First-principles data

Compound & Space group & System & Functional & Volume [Å³/atom] \\
\hline
As2 Au1 Ge1 & #12 & at 10 GPa & PET-OMAD-S (machine-learned potential) & 18 \\